compound & space group & system & method & remark & result \\
\hline
monoclinic HfO2 & P21/c & F on O's site next to Ti on Hf's site, on the O site with 3 Hf neighbours at a mean 2.08 Å, net spin 1 μB at charge 0 and 2 μB at charge -1 & HISS & - & mass-weighted displacement ΔQ between charge states 0 and -1 1.45 amu^½ Å; maximum ionic displacement between the 0 and -1 charge states 0.12 angstrom \\
sapphire (alumina) & - & interstitial tantalum, N↑ − N↓ equivalent to 0 μB at q = +3 and 1 μB at q = +2, higher-lying local minimum at q = +2 & r2SCAN meta-GGA & one charge is never the lowest (negative U); it has rearranged away from the named sites & mass-weighted displacement ΔQ between charge states +3 and +2 1.55 amu^½ Å; maximum ionic displacement between the +3 and +2 charge states 0.12 angstrom \\
interstitial H near the interface of amorphous HfO2 on amorphous Al2O3 & - & 2.7 Å into the amorphous HfO2 from interface 1, bonded to 1 O at charge +1, bonded to 2 Hf at charge -1 & HSE06 hybrid DFT & one site in one model; includes a wider rearrangement of the stack; its depth differs with its charge; this method missed its lab check; includes rebonding & mass-weighted displacement ΔQ between charge states +1 and -1 17.0 amu^½ Å \\
zinc-blende gallium arsenide & F$\bar{4}$3m, #216 & oxygen substitutional on arsenic complexed with a vacancy on the gallium sublattice, spin state with total moment 1 μB for defect charge -1 and 0 μB for defect charge -2 & HISS & - & mass-weighted displacement ΔQ between charge states -1 and -2 3.99 amu^½ Å; maximum ionic displacement between the -1 and -2 charge states 0.32 angstrom \\
diamond cubic silicon & Fd$\bar{3}$m, #227 & substitutional indium complexed with substitutional sulfur, spin state with total moment 0 μB for defect charge +1 and 1 μB for defect charge 0 & HISS & - & mass-weighted displacement ΔQ between charge states +1 and 0 1.08 amu^½ Å; maximum ionic displacement between the +1 and 0 charge states 0.08 angstrom \\
rhombohedral LaAlO3 & R-3c & vacancy of O, net spin 0 μB at charge +2 and 1 μB at charge +1 & HISS & - & mass-weighted displacement ΔQ between charge states +2 and +1 2.94 amu^½ Å; maximum ionic displacement between the +2 and +1 charge states 0.15 angstrom \\
zinc-blende GaP & F-43m & P on Ga's site, net spin 0 μB at charge 0 and 1 μB at charge -1 & HSE06 hybrid DFT & - & mass-weighted displacement ΔQ between charge states 0 and -1 2.07 amu^½ Å; maximum ionic displacement between the 0 and -1 charge states 0.21 angstrom \\
α-quartz SiO2 & P3221 & Mg on Si's site next to a vacancy of O, net spin 1 μB at charge +1 and 0 μB at charge 0 & HSE06 hybrid DFT & - & mass-weighted displacement ΔQ between charge states +1 and 0 2.49 amu^½ Å; maximum ionic displacement between the +1 and 0 charge states 0.25 angstrom \\
ZrSiO4 & I41/amd & N on O's site, net spin 1 μB at charge +2 and 0 μB at charge +1, in a metastable form at charge +1 & DD-r²SCAN & one charge is never the lowest (negative U); the same atoms are lower as another defect & mass-weighted displacement ΔQ between charge states +2 and +1 1.84 amu^½ Å; maximum ionic displacement between the +2 and +1 charge states 0.12 angstrom \\
tetragonal hafnium silicate & I4$_{1}$/amd, #141 & cobalt substitutional on hafnium, spin state with total moment 4 μB for defect charge -1 and 3 μB for defect charge -2 & HISS & - & mass-weighted displacement ΔQ between charge states -1 and -2 2.33 amu^½ Å; maximum ionic displacement between the -1 and -2 charge states 0.18 angstrom \\
cubic diamond (carbon) & - & carbon self-interstitial, spin state with total moment 1 μB for defect charge +1 and 0 μB for defect charge 0 & DD-r²SCAN & the spin is unsure; may be a broken-symmetry spin state & mass-weighted displacement ΔQ between charge states +1 and 0 0.52 amu^½ Å; maximum ionic displacement between the +1 and 0 charge states 0.05 angstrom \\
monoclinic IGZO & P2/m, #10 & hafnium substitutional on indium complexed with a vacancy on the gallium sublattice, ordered cations, on the In site with 6 O neighbours (mean 2.19 Å), spin 0 μB at q = +2 and 1 μB at q = +1, metastable configuration at q = +2 and +1 & DD-r²SCAN & the same atoms are lower as another defect; the spin is unsure; may be a broken-symmetry spin state & mass-weighted displacement ΔQ between charge states +2 and +1 3.87 amu^½ Å; maximum ionic displacement between the +2 and +1 charge states 0.27 angstrom \\